ordered Ba0.5Sr0.5Cl2 (P4/mmm, tetragonal) by DFT-LDA (remark: without LO-TO splitting) → top zone-centre optical mode 217 cm-1
thoreaulite (SnTa2O6), -4.5% biaxial strain in the (010) plane, other dimensions held by GGA-PBEsol → theoretical smallest direct gap 1.927 eV
ordered PbS0.5Se0.5, ultrathin sheet, -1.6% biaxial strain in its plane by DFT-LDA → theoretical smallest direct gap 1.159 eV
ordered Mg0.5Cd0.5Se (Amm2, orthorhombic), +1% biaxial strain in the (100) plane by GGA-PBEsol → strong-absorption onset (α = 10 μm⁻¹) 2.766 eV, reflectance at 589 nm 21.68 %, n at 589 nm 2.723, extinction coefficient k at 589 nm 0.213, n at 193 nm 2.345, extinction coefficient k at 193 nm 1.972